| Formula | Space group | Case | Functional | Remark | Result | measured |
|---|---|---|---|---|---|---|
| demicheleite-(Br) (BiSBr) | Pnma | +2.4% uniaxial strain along [001] | PBE+D3(BJ) | - | computed band gap 1.94 eV | unstrained BiSBr (Pnma): optical gap 1.96 eV (optical absorption) |
| Ge₃C | #156 | - | GFN1-xTB (tight binding) | - | volume per atom 18.6 Å3/atom | - |
| W₃TiSe₅Te₃ | #6 | - | PBE+D3(BJ) | - | volume per atom 21.6 Å3/atom | - |
| Cs₃VO₄ | #121 | - | DFT (LDA) | - | volume per atom 23.9 Å3/atom | - |
| Cd4SSe2Te | Cm | -1% uniaxial strain along [010] | DFT-PBE | - | computed band gap 0.36 eV | - |
| RhSi | #14 | -2.25% biaxial strain parallel to (001) | SCAN | - | DOS within ~0.2 eV of E_F 0.095 states/eV per atom | - |
| PrYAl₄ | #216 | - | DFT-PBE | - | length of lattice vector a 7.947 Å; density ρ 4.471 g/cm^3; avg. NN distance r_NN 2.969 Å; minimum distance from Al to its nearest neighbors 2.806 Å; largest Al–ligand distance in the first coordination shell 2.813 Å | - |
| SrCu₂S₂ | #139 | - | PET-OMat-S (machine-learned potential) | - | volume per atom 18.0 Å3/atom | - |
| ZrCr₃N₄ | #65 | - | PET-OMat-S (machine-learned potential) | not the ground state | volume per atom 9.8 Å3/atom | - |
| TaNbN₂ | #5 | +0.5% biaxial strain parallel to (010) | r2SCAN+rVV10 | - | DOS within ~0.4 eV of E_F 0.117 states/eV per atom | - |
| L12 FeCu₃ | - | - | optB88-vdW | not the ground state | volume per atom 12.1 Å3/atom | - |
| Ga2GeSiO7 | Cm | - | DFT-PBEsol | doubtful | directionally averaged hole effective mass (harmonic mean) 2.063 m₀ | - |
| Al₆As | #166 | - | r2SCAN+SOC | doubtful: it includes the strain energy of another functional's geometry | formation energy from the elements 0.13 eV/atom | - |
| Ti₂MoS₄Se₂ | - | two-dimensional structure, at the lattice parameters of W₂MoS₄Se₂ | PW91 | doubtful | work function 6.05 eV | - |
| alpha-LiAlO2 | R-3m | -1% biaxial strain in the (0001) plane | PBE+D3(BJ) | - | lowest Γ-point phonon frequency excluding acoustic modes (imaginary reported as negative) 273.2 cm^-1 | - |
| PdBi | P63/mmc | - | vdW-DF-cx | - | DOS within ~0.2 eV of E_F 0.473 states/eV per atom; ⟨v_F⟩ 8.398 10⁵ m/s | - |
| Ag₃Cu₃Sn₂ | #38 | +1% biaxial strain parallel to (010) | PET-OMat-S (machine-learned potential) | - | volume per atom 17.3 Å3/atom | - |
| WMo3Te8 | P-6m2 | - | rVV10 | - | volume per atom 26.6 Å3/atom | - |
| KLaHfTiO6 | F-43m | - | DFT-PBEsol | - | volume per atom 12.6 Å3/atom | - |
| Ba₂SrHfTi₂O₉ | #65 | -2% biaxial strain parallel to (001) | MACE-MPA-0 (machine-learned potential) | - | ΔE vs. the undeformed cell 11.72 meV atom⁻¹; average of the two in-plane principal stresses (tension taken as positive) -7.308 GPa | - |
| Ti₆AlInC₂ | #51 | -1.5% biaxial strain parallel to (100) | DFT (LDA) | - | computed band gap 0.00 eV | - |
| MnP-type CrAs | - | -2.4% biaxial strain in (100), no Poisson relaxation | DFT-PBE | - | avg. NN distance r_NN 2.438 Å; minimum distance from As to its nearest neighbors 2.438 Å; largest As–ligand distance in the first coordination shell 2.539 Å | - |
| CuInF4 | Cmmm | +5.4% shear strain between [010] and [100] | DFT-PBE | - | avg. NN distance r_NN 2.145 Å; minimum distance from Cu to its nearest neighbors 2.155 Å; largest Cu–ligand distance in the first coordination shell 2.398 Å | - |
| AlVSe₄ | #82 | -1.2% biaxial strain parallel to (001) | PET-OMAD-S+D3(BJ) (machine-learned potential) | - | ΔE vs. the undeformed cell 0.841 meV atom⁻¹; average of the two in-plane principal stresses (tension taken as positive) -0.497 GPa | - |